Calculations on Na2CdSnSe2S2 (C2) with DFT (LDA) yield a mean electron effective mass of 0.23 electron masses.
With r2SCAN+D4, we obtain for CsSrBiBr6 (P312) a mean electron effective mass of 1.13 electron masses.
Calculations on Fr2RbBiH2F4 (I4/mmm) with DFT-PBEsol yield a mean electron effective mass of 0.80 electron masses.
Calculations on Ba2AuP (Fm-3m) with DFT-r2SCAN yield a mean electron effective mass of 0.17 electron masses.
With DFT-r2SCAN, we obtain for RbCa2O6I (R-3) a mean electron effective mass of 0.63 electron masses.
Calculations on Li2SnSe3 (Imm2) with LAK (remark: doubtful) yield a mean electron effective mass of 0.30 electron masses.
Calculations on K2Be2PAs (P-6m2) with mTASK yield a mean electron effective mass of 0.54 electron masses.
With DFT-HSE06, we obtain for Cu2CdGeSe2Te2 (C2) a mean electron effective mass of 0.09 electron masses.